| Formula | Space group | System | Theory | Remark | Result |
|---|---|---|---|---|---|
| c-indium oxide | - | Si at the O position (Si<sub>O</sub>), charge state +4, Si relaxed off-center, resembling an interstitial–vacancy pair, free-carrier scattering neglected | HSE06 (partly with r2SCAN force constants) + T-matrix and Boltzmann transport | the same calculation in r2SCAN missed its lab check on dopants that give free carriers; the defect's scattering is probably a little low | threshold defect concentration (lowering the lattice thermal conductivity at 300 K by 10%) 5.8e+18 cm⁻³; threshold defect concentration (lowering the lattice thermal conductivity at 300 K by 50%) 1e+20 cm⁻³ |
| AlAs (aluminum arsenide) | - | Ni at the Al position (Ni<sub>Al</sub>), uncharged, 3 unpaired e⁻ | HSE06 (partly with r2SCAN force constants) + T-matrix and Boltzmann transport | the same calculation in r2SCAN missed its lab check; leaves out scattering by the defect's spin or reorientation | threshold defect concentration (lowering the lattice thermal conductivity at 300 K by 10%) 5.7e+18 cm⁻³; threshold defect concentration (lowering the lattice thermal conductivity at 300 K by 50%) 8.4e+19 cm⁻³ |
| ZnInGaO4 | R3m | interstitial Mg, ordered model, charge +2, no free-carrier scattering, averaged over directions | r2SCAN + T-matrix and Boltzmann transport | this method missed its lab check on dopants that give free carriers; the defect's scattering is probably a little low; the real, disordered material conducts heat much less well | threshold defect concentration (lowering the lattice thermal conductivity at 300 K by 50%) 6.6e+20 cm⁻³ |
| cubic diamond (carbon) | - | Te substitutional (Te<sub>C</sub>), charge state +1, 1 unpaired electron, free-carrier scattering neglected | r2SCAN + T-matrix and Boltzmann transport | this method missed its lab check on dopants that give free carriers; leaves out scattering by the defect's spin or reorientation | threshold defect concentration (lowering the lattice thermal conductivity at 300 K by 10%) 8.1e+17 cm⁻³; threshold defect concentration (lowering the lattice thermal conductivity at 300 K by 50%) 1.2e+19 cm⁻³ |
| AlN (aluminum nitride) | - | interstitial Au (Au<sub>i</sub>), q = +1, w/o free-carrier scattering, directional avg. | r2SCAN + T-matrix and Boltzmann transport | this method missed its lab check on dopants that give free carriers; the defect's scattering is probably a little low; rough, as an atom is too loosely held to be harmonic | threshold defect concentration (lowering the lattice thermal conductivity at 300 K by 10%) 1.7e+18 cm⁻³; threshold defect concentration (lowering the lattice thermal conductivity at 300 K by 50%) 2.6e+19 cm⁻³ |
| InN (indium nitride) | - | interstitial Fe (Fe<sub>i</sub>), charge state +2, 4 unpaired electrons, free-carrier scattering neglected, directionally averaged | HSE06 (partly with r2SCAN force constants) + T-matrix and Boltzmann transport | the same calculation in r2SCAN missed its lab check on dopants that give free carriers; the defect's scattering is probably a little low; leaves out scattering by the defect's spin or reorientation | threshold defect concentration (lowering the lattice thermal conductivity at 300 K by 10%) 3.7e+18 cm⁻³; threshold defect concentration (lowering the lattice thermal conductivity at 300 K by 50%) 6e+19 cm⁻³ |
| monoclinic hafnium oxide | - | Mn at the Hf position (Mn<sub>Hf</sub>), charge state -2, 5 unpaired electrons, free-carrier scattering neglected, directionally averaged | PBEsol (partly with r2SCAN force constants) + T-matrix and Boltzmann transport | the same calculation in r2SCAN missed its lab check on dopants that give free carriers; the defect's scattering is probably a little low; leaves out scattering by the defect's spin or reorientation; the host's anharmonic force constants fit less well than usual | threshold defect concentration (lowering the lattice thermal conductivity at 300 K by 10%) 6.4e+19 cm⁻³; threshold defect concentration (lowering the lattice thermal conductivity at 300 K by 50%) 9e+20 cm⁻³ |
| InAs (indium arsenide) | - | Pb at the In position (Pb<sub>In</sub>), defect charge +1, carrier-phonon scattering not included | r2SCAN + T-matrix and Boltzmann transport | this method missed its lab check on dopants that give free carriers; the defect's scattering is probably a little low; the host's gap nearly or wholly closes in this functional | threshold defect concentration (lowering the lattice thermal conductivity at 300 K by 10%) 1.7e+19 cm⁻³; threshold defect concentration (lowering the lattice thermal conductivity at 300 K by 50%) 3.4e+20 cm⁻³ |
| β-silicon carbide | - | Cu at the Si position (Cu<sub>Si</sub>), q = -1, 2S = 2, no scattering by free electrons or holes | HSE06 (partly with r2SCAN force constants) + T-matrix and Boltzmann transport | the same calculation in r2SCAN missed its lab check on dopants that give free carriers; the defect's scattering is probably a little low; leaves out scattering by the defect's spin or reorientation; may not be converged in the phonon mesh; rough, as its electronic state depends on the k-points | threshold defect concentration (lowering the lattice thermal conductivity at 300 K by 10%) 9.8e+17 cm⁻³; threshold defect concentration (lowering the lattice thermal conductivity at 300 K by 50%) 2.2e+19 cm⁻³ |
| ZnTe (zinc telluride) | - | Sn at the Zn position (Sn<sub>Zn</sub>), charge state 0, optimized geometry with off-center Sn, similar to an interstitial-vacancy complex | PBEsol (partly with r2SCAN force constants) + T-matrix and Boltzmann transport | the same calculation in r2SCAN missed its lab check | threshold defect concentration (lowering the lattice thermal conductivity at 300 K by 10%) 3.2e+18 cm⁻³; threshold defect concentration (lowering the lattice thermal conductivity at 300 K by 50%) 4.7e+19 cm⁻³ |
| InP (indium phosphide) | - | C at the In position (C<sub>In</sub>), -1 charge state, C displaced from the lattice site on relaxation, without phonon–carrier scattering | HSE06 (partly with r2SCAN force constants) + T-matrix and Boltzmann transport | the same calculation in r2SCAN missed its lab check on dopants that give free carriers; the defect's scattering is probably a little low; rough, as its electronic state depends on the k-points | threshold defect concentration (lowering the lattice thermal conductivity at 300 K by 10%) 1.7e+18 cm⁻³; threshold defect concentration (lowering the lattice thermal conductivity at 300 K by 50%) 2.5e+19 cm⁻³ |
| AlSb (aluminum antimonide) | - | S at the Sb position (S<sub>Sb</sub>), defect charge +1, carrier-phonon scattering not included | PBEsol (partly with r2SCAN force constants) + T-matrix and Boltzmann transport | the same calculation in r2SCAN missed its lab check on dopants that give free carriers; the defect's scattering is probably a little low | threshold defect concentration (lowering the lattice thermal conductivity at 300 K by 10%) 1.2e+19 cm⁻³; threshold defect concentration (lowering the lattice thermal conductivity at 300 K by 50%) 2.2e+20 cm⁻³ |
| corundum-type gallium oxide | - | interstitial Al (Al<sub>i</sub>), q = +3, w/o free-carrier scattering, directional avg. | HSE06 (partly with r2SCAN force constants) + T-matrix and Boltzmann transport | the same calculation in r2SCAN missed its lab check on dopants that give free carriers; the defect's scattering is probably a little low | threshold defect concentration (lowering the lattice thermal conductivity at 300 K by 10%) 2.6e+19 cm⁻³; threshold defect concentration (lowering the lattice thermal conductivity at 300 K by 50%) 4.7e+20 cm⁻³ |
| ZnSe (zinc selenide) | - | Sb at the Zn position (Sb<sub>Zn</sub>), defect charge +1, carrier-phonon scattering not included | PBEsol (partly with r2SCAN force constants) + T-matrix and Boltzmann transport | the same calculation in r2SCAN missed its lab check on dopants that give free carriers; the defect's scattering is probably a little low; from a small supercell, whose images affect the defect strongly | threshold defect concentration (lowering the lattice thermal conductivity at 300 K by 10%) 3.4e+18 cm⁻³; threshold defect concentration (lowering the lattice thermal conductivity at 300 K by 50%) 1.2e+20 cm⁻³ |
| zinc-blende Ge<sub>0.5</sub>Si<sub>0.5</sub> | F-43m | interstitial F (F<sub>i</sub>), ordered model, q = +1, without phonon-carrier scattering | r2SCAN + T-matrix and Boltzmann transport | this method missed its lab check on dopants that give free carriers; the real, disordered material conducts heat much less well; rough, as an atom is too loosely held to be harmonic; its structure depends on the supercell's size | threshold defect concentration (lowering the lattice thermal conductivity at 300 K by 10%) 5.6e+18 cm⁻³; threshold defect concentration (lowering the lattice thermal conductivity at 300 K by 50%) 8.9e+19 cm⁻³ |
| c-boron phosphide | - | interstitial As (As<sub>i</sub>), defect charge +1, carrier-phonon scattering not included | HSE06 (partly with r2SCAN force constants) + T-matrix and Boltzmann transport | the same calculation in r2SCAN missed its lab check on dopants that give free carriers; from a small supercell, whose images affect the defect strongly | threshold defect concentration (lowering the lattice thermal conductivity at 300 K by 10%) 8.7e+17 cm⁻³; threshold defect concentration (lowering the lattice thermal conductivity at 300 K by 50%) 1.7e+19 cm⁻³ |
| GaAs (gallium arsenide) | - | interstitial P (P<sub>i</sub>), defect charge -1, carrier-phonon scattering not included | r2SCAN + T-matrix and Boltzmann transport | this method missed its lab check on dopants that give free carriers; the defect's scattering is probably a little low | threshold defect concentration (lowering the lattice thermal conductivity at 300 K by 10%) 4.2e+18 cm⁻³; threshold defect concentration (lowering the lattice thermal conductivity at 300 K by 50%) 6.9e+19 cm⁻³ |
| bromellite (beryllium oxide) | - | interstitial B (B<sub>i</sub>), q = +3, w/o free-carrier scattering, directional avg. | HSE06 (partly with r2SCAN force constants) + T-matrix and Boltzmann transport | the same calculation in r2SCAN missed its lab check on dopants that give free carriers; the defect's scattering is probably a little low | threshold defect concentration (lowering the lattice thermal conductivity at 300 K by 10%) 5e+18 cm⁻³; threshold defect concentration (lowering the lattice thermal conductivity at 300 K by 50%) 6.1e+19 cm⁻³ |